DFT results

Task: estimate the optB88-vdW//rev-vdW-DF2 result for the reaction AlH3Br* → AlH3* + Br* on W(110) (remark: this method puts whole depositions too far uphill).
Answer: reaction energy E_rxn, non-interacting separate adsorbates -0.20 eV

Task: estimate the r2SCAN meta-GGA result for Nb on Pt's site at the intrinsic stacking fault on (111) in Pt in Fm-3m (remark: this method missed its lab check).
Answer: Δγ per 1% of sites (dilute random solution estimate) -8.6 mJ/m²

Q: What does r²SCAN+rVV10 give for the reaction In-O-H* + HfCl4 → In-O-HfCl3* + HCl (next cycle's ligand exchange; following O-H* + InMe3 → O-InMe2* + CH4 and then O-InMe2* + H2O → O-InMe(OH)* + CH4 and then O-InMe(OH)* + H2O → O-In(OH)2* + CH4; the grafted In is bonded to one O and one OH of the surface) on α-cristobalite SiO2(101) with 4.9 single Si-OH groups per nm² (1.63 nm² supercell)?
A: The Hf-O bond length of the newly formed bond in the product is 1.89 Å.

Task: estimate the LAK on r²SCAN geometries result for an In atom (neighbours O at 2.06, 2.09, 2.16, 2.22 and 2.28 Å; nearest metal Zn at 3.01 Å; 4.7 Å from the defect) at an O vacancy (charge +1; the missing O was bonded to 2 Ga and 1 Zn; nearest metals Ga at 1.9 Å, Zn at 2.0 Å, Ga at 2.2 Å, Ga at 3.7 Å and Zn at 3.9 Å) in amorphous In-Ga-Zn oxide (In:Ga:Zn = 1:3:2) (remark: not checked against measurements; a learned potential made the glass; the isotropic part lacks core polarization; this form is never the stable one in HSE06).
Answer: A_iso(¹¹⁵In) 29.3 MHz, smallest-magnitude principal value of the ¹¹⁵In hyperfine tensor 27.1 MHz, ¹¹⁵In hyperfine interaction along the principal axis of second-strongest coupling 27.6 MHz and strongest principal hyperfine coupling to the indium-115 nucleus 33.2 MHz